optB88-vdW//rev-vdW-DF2 predicts that the step CH3CH2I* → CH2CH2I* + H* on DMPD-precovered Ru(0001) (1.3 DMPD/nm²) (1.59 nm² cell, dmpd: 2,4-dimethylpentadienyl) (remark: the same calculation in rev-vdW-DF2 missed its lab check on clean surfaces' barriers; any barrier to entering the layer is left out; the saddle is mainly another motion than the bond's breaking; a reactant or product has no intact minimum; further bonds break past the saddle) has a transition-state energy referenced to the vapour-phase reactant of -1.10 eV.